DFT results

| compound | system | theory | remark | result |
|---|---|---|---|---|
| a-SiO2 slab with 4.1 surface OH per nm² | RuO4 adsorbed on a full inhibitor layer of trimethoxy(propyl)silane (bound by Si(nPr)(OMe)3 + H* → SiC5H13O2* + CH4O; 2.8 per nm²), 1.45 nm² of surface per supercell | transition-state theory on optB88-vdW//r2SCAN+rVV10 | not checked against measurements; one patch of a glass that a learned potential made; the slab has a lower form; with estimated vibrations | Arrhenius E_des for intact molecular desorption at 250 °C 0.33 eV; 150 °C rate constant for desorption as the intact molecule, as log10(k/s⁻¹) 11.4; 250 °C rate constant for desorption as the intact molecule, as log10(k/s⁻¹) 12.2; 350 °C rate constant for desorption as the intact molecule, as log10(k/s⁻¹) 12.7 |
| bare W(110) | MoCl5 adsorbed on a full inhibitor layer of ethanethiol (bound by EtSH → C2H5S* + ½ H2; 6.1 per nm²), 1.48 nm² cell | transition-state theory on rev-vdW-DF2//r2SCAN+rVV10 | not checked against measurements; each molecule is taken to wait as the bound ion; the adsorbed precursor is ionized, so this holds only at about one per cell; with estimated vibrations | Arrhenius E_des for intact molecular desorption at 400 °C 1.24 eV; 250 °C rate constant for desorption as the intact molecule, as log10(k/s⁻¹) 4.9; 400 °C rate constant for desorption as the intact molecule, as log10(k/s⁻¹) 7.6; 550 °C rate constant for desorption as the intact molecule, as log10(k/s⁻¹) 9.2 |